Computed values

Q: What does HSE06-D3(BJ)//r2SCAN+rVV10 give for the reaction H* + H* → H2(g) (recombinative desorption) at neighbouring atoms of two dimers in one row (Si-H and Si-H) on otherwise clean Si(001)-2×1 with one P atom replacing the atom at the nearest equivalent top site not bonded to the site (2.36 nm² cell) (remark: not checked against measurements; a bare dimer is flat rather than buckled in some state; includes a rearrangement after desorption)?
A: The product desorption energy is -0.15 eV.

Q: What does HSE06-D3(BJ)//r2SCAN+rVV10 give for the etch step *Ti + *OH + HCl(g) → *Ti-Cl + H2O(g) (HCl turning OH into H2O, with its Cl going to Ti; once the site has reacted with 1 HCl) on TiO2 termination of the clean tetragonal SrTiO3(001) surface (1.21 nm² cell) (remark: not checked against measurements; a better way to the gas may need less)?
A: The E_des of the gaseous product is 1.23 eV.

Task: estimate the RPBE//r2SCAN+rVV10 result for the reaction H* + H* → H2(g) (recombinative desorption; both atoms leave one Si atom) with both atoms from the first of two neighbouring top atoms that aren't dimerised (SiH-H and GeH-H) on Si(001)-(2×1)-H surface (2.36 nm² cell) (remark: not checked against measurements; includes a rearrangement after desorption).
Answer: product desorption energy -0.47 eV

Q: What does RPBE//r2SCAN+rVV10 give for the etch step (*O)3Si(CH3) + HF(g) + NH3(g) → (*O)2SiF(CH3) + *OH + NH3(g) (HF breaking the Si-O back bond, with NH3 as the proton's relay) on a-SiO2 (4.1 Si-CH3/nm²) (at the Si that starts bonded to O at 1.61, O at 1.64, O at 1.66 and C at 1.84 Å, whose 1.66 Å bond breaks, 1.45 nm² cell) (remark: not checked against measurements; a better way to the gas may need less; may include the release of crowding strain; one patch of a glass that a learned potential made; one site of one small amorphous model)?
A: The desorption energy of the gas-phase product is 0.21 eV.

Q: What does rev-vdW-DF2//r2SCAN+rVV10 give for the reaction H* + H* → H2(g) (recombinative desorption) at neighbouring atoms of two dimers in one row (Si-H and Si-H) on otherwise clean Si(001)-2×1 with one As atom replacing the atom at the nearest equivalent top site not bonded to the site (2.36 nm² cell) (remark: not checked against measurements; a bare dimer is flat rather than buckled in some state; includes a rearrangement after desorption)?
A: The product desorption energy is -0.38 eV.

Task: estimate the rev-vdW-DF2//r2SCAN+rVV10 result for the etch step (*N)2SiF2 + HF(g) + NH3(g) → (*N)SiF3 + *NH + NH3(g) (HF breaking the Si-N back bond, with NH3 as the proton's relay; once the site has reacted with 1 HF) on amorphous Si3N4 with F and NH surface densities of 4.3 and 4.3 nm⁻², respectively (at the Si that starts bonded to F at 1.58, F at 1.58, N at 1.72 and N at 1.74 Å, whose 1.72 Å bond breaks, 1.16 nm² cell) (remark: not checked against measurements; a better way to the gas may need less; its edge-sharing tetrahedra may be unusually reactive; one patch of a glass that a learned potential made; one site of one small amorphous model; the surface is metastable, as it has a lower form).
Answer: desorption energy of the gas-phase product 0.42 eV

Task: estimate the r2SCAN+rVV10 result for the reaction O-H* + O-MoO2Cl* → (O)2MoO2* + HCl (later ligand exchange; following O-H* + MoO2Cl2 → O-MoO2Cl* + HCl; the grafted Mo is bonded to two O of the surface) on hydroxylated monoclinic HfO2(-111) with 2.3×10¹⁴ cm⁻² terminal and 2.3×10¹⁴ cm⁻² bridging OH groups (1.31 nm² cell) (remark: not checked against measurements; includes a rearrangement after desorption).
Answer: product desorption energy -0.97 eV

Q: What does RPBE//r2SCAN+rVV10 give for the etch step *PtF3 + *F → PtF4(g) (the Pt is an adatom, and takes F from the terrace) on Pt(111) with a terrace F coverage of 8.4 nm⁻² (1.07 nm² cell) (remark: not checked against measurements; the open-shell product is less sure)?
A: The E_des of the gaseous product is 0.36 eV and the desorption energy of the gaseous product from its lowest adsorbed form found is 0.53 eV.

Task: estimate the rev-vdW-DF2//r2SCAN+rVV10 result for the reaction O-H* + (O)2Zr(NMe2)2* → (O)3Zr(NMe2)* + HNMe2 (later ligand exchange; following O-H* + Zr(NMe2)4 → O-Zr(NMe2)3* + HNMe2 and then O-H* + O-Zr(NMe2)3* → (O)2Zr(NMe2)2* + HNMe2; the grafted Zr is bonded to four O of the surface) on hydroxylated monoclinic-phase ZrO2 (-111), bridging OH site density 4.5 per nm² (1.33 nm² cell) (remark: not checked against measurements; may be largely strain).
Answer: product desorption energy 1.53 eV

Q: What does r2SCAN+rVV10 give for the etch step (*Ge)(*GeH)(*Si)Si(OH) + HF(g) + HF(g) → (*Ge)(*GeH)SiF(OH) + *SiH + HF(g) (HF breaking the Si-Si back bond, with a second HF as the proton's relay) on Si0.5Ge0.5(100), with OH on each dimer's Si and H on its Ge, on alternate sides of the row (at the Si that starts bonded to O at 1.66, Si at 2.36, Ge at 2.40 and Ge at 2.47 Å, whose 2.36 Å bond breaks, 1.22 nm² cell) (remark: not checked against measurements; a better way to the gas may need less; one random arrangement of the alloy)?
A: The desorption energy of the gas-phase product is 0.50 eV.

Task: estimate the r2SCAN+rVV10 result for the reaction O-Hf(C5H5)(NMe2)2* + H2O → O-Hf(C5H5)(NMe2)(OH)* + HNMe2 (co-reactant's ligand exchange; following O-H* + HfCp(NMe2)3 → O-Hf(C5H5)(NMe2)2* + HNMe2; the grafted Hf is bonded to one O and one OH of the surface) on hydroxylated hexagonal La2O3(0001), with 10.0 OH per nm² (1.20 nm² cell) (remark: not checked against measurements; includes a rearrangement after desorption; other bonds change too).
Answer: product desorption energy -0.71 eV

Task: estimate the ωB97M-V//r2SCAN+rVV10 result for the etch step *GaCl + *N + HF(g) + HF(g) → *GaCl-F + *N-H + HF(g) (HF splitting its H-F bond over GaCl and N, with a second HF as the proton's relay) on GaN(0001), with three Cl for every four top Ga atoms (at a site where one N atom starts bonded to Ga at 1.93, Ga at 1.94, Ga at 1.95, Ga at 1.98 Å, 1.05 nm² cell) (remark: not checked against measurements; a better way to the gas may need less; other bonds change too; the polar slab has an unscreened field; the product isn't quite the equation's).
Answer: E_des of the gaseous product 0.06 eV

Q: What does r2SCAN+rVV10 give for the etch step (*Ge)GeF3 + HCl(g) → *GeH + GeClF3(g) (HCl breaking the last Ge-Ge back bond; once the site has reacted with 2 HF) on hydrogen-passivated Ge(100)-2×1 surface with one hydrogen atom on each dimer atom (1.28 nm² cell) (remark: not checked against measurements; a better way to the gas may need less; may include the relief of strain in an etched pit; other bonds change too)?
A: The desorption energy of the gas-phase product is 0.43 eV.

Task: estimate the RPBE//r2SCAN+rVV10 result for the reaction CH3* + H* → CH4(g) (recombinative desorption) at two neighbouring top atoms (Ga-CH3 and Ga-H) on otherwise hydrogen-covered GaN (0001) face with a single Mg atom incorporated at the closest equivalent outermost-layer site not directly bonded to the reaction center (H on three top atoms in four, 1.05 nm² cell) (remark: not checked against measurements; the surface rearranged as it relaxed).
Answer: product desorption energy -0.18 eV

Task: estimate the ωB97M-V//r2SCAN+rVV10 result for the ligand transfer F* + SiCl4 → Cl* + SiFCl3, which hands Cl to a top Ga atom (originally bonded to 3 F and 2 O) on fluorinated β-Ga2O3 (010) surface with an F coverage of 11.6 nm⁻² (1.37 nm² cell) (remark: not checked against measurements; includes a rearrangement after desorption; the ligand ends on another atom; the surface is metastable, as it has a lower form).
Answer: E_des of the gaseous product -0.03 eV

Task: estimate the RPBE//r2SCAN+rVV10 result for the etch step *Ti + *OH + HCl(g) → *Ti-Cl + H2O(g) (HCl turning OH into H2O) on TiN(111), with a full layer of O in the places of the next N, and H on one O in three (0.93 nm² cell) (remark: not checked against measurements; a better way to the gas may need less; a surface atom is also pulled from its site).
Answer: E_des of the gaseous product 0.18 eV

Task: estimate the ωB97M-V//r2SCAN+rVV10 result for the etch step *NH2 + *NH → *N + NH3(g) (NH3 forming from NH2 and a neighbouring NH; once the site has reacted with 3 HCl) on clean (10-10) surface of AlN (0.93 nm² cell) (remark: not checked against measurements; a better way to the gas may need less).
Answer: E_des of the gaseous product 1.64 eV

Q: What does r2SCAN+rVV10 give for the etch step *AlF + *F → AlF2(g) (the Al is an adatom, and takes F from the terrace) on Al(111) with a terrace F coverage of 8.2 nm⁻² (1.10 nm² cell) (remark: not checked against measurements; other bonds change too; the open-shell product is less sure)?
A: The E_des of the gaseous product is 2.75 eV and the desorption energy of the gaseous product from its lowest adsorbed form found is 2.49 eV.

Q: What does rev-vdW-DF2//r2SCAN+rVV10 give for the reaction O-H* + Hf(NEtMe)4 → O-Hf(NEtMe)3* + HNEtMe (first ligand exchange) on hydroxylated wurtzite ZnO(10-10), with 3.0 terminal OH, 3.0 bridging OH and 3.0 H2O per nm² (1.34 nm² cell) (remark: not checked against measurements; includes a rearrangement after desorption)?
A: The product desorption energy is -0.25 eV.

Task: estimate the rev-vdW-DF2//r2SCAN+rVV10 result for the etch step *AlF2 + *O + HF(g) + H2O(g) → *AlF2-F + *O-H + H2O(g) (HF splitting its H-F bond over AlF2 and O, with H2O as the proton's relay) on a-Al2O3 with a surface fluorine concentration of 7.2 at./nm² (at a site with one Al that starts bonded to F at 1.65, F at 1.72, O at 1.79 and O at 1.82 Å, 1.11 nm² cell) (remark: not checked against measurements; a better way to the gas may need less; one patch of a glass that a learned potential made; one site of one small amorphous model; other bonds change too; the surface is metastable, as it has a lower form).
Answer: desorption energy of the gas-phase product 0.97 eV

Task: estimate the RPBE//r2SCAN+rVV10 result for the etch step *RuO3 + *F → RuO3F(g) (the Ru is an adatom, and takes F from the terrace) on Ru(0001) with a terrace F coverage of 4.0 nm⁻² (1.01 nm² cell) (remark: not checked against measurements; other bonds change too; the open-shell product is less sure; the path was followed in a higher electronic state).
Answer: E_des of the gaseous product 3.30 eV

Task: estimate the rev-vdW-DF2//r2SCAN+rVV10 result for the reaction O-H* + MoF6 → O-MoF5* + HF on model ruthenium native oxide, disordered RuO2 on Ru(0001), OH density 3.8 per nm² (1.57 nm² cell) (remark: not checked against measurements; its electronic state is in doubt; one patch of a glass that a learned potential made; the reference surface relaxed to a lower form).
Answer: by-product desorption energy 0.63 eV

Q: What does HSE06-D3(BJ)//r2SCAN+rVV10 give for the etch step (*C)3Si(OH) + H2O(g) + H2O(g) → (*C)2Si(OH)2 + *CH + H2O(g) (H2O breaking the Si-C back bond, with a second H2O as the proton's relay) on 4H-SiC(0001) with a monolayer of OH (one on each top-layer Si) (0.98 nm² cell) (remark: not checked against measurements; a better way to the gas may need less; on the hexagonally stacked one of this polytype's two terraces)?
A: The desorption energy of the gas-phase product is 0.49 eV.

Task: estimate the r2SCAN+rVV10 result for the reaction SiH4(g) + Cl* → H* + SiH3Cl(g) (exchange with a surface group; the two bonds swap partners) at a surface Si atom on Cl-terminated Si0.75Ge0.25(001)-(2×1), pseudomorphically strained to Si (−1.0%) (2.36 nm² cell) (remark: not checked against measurements; includes a rearrangement after desorption; one random arrangement of the alloy).
Answer: product desorption energy -0.05 eV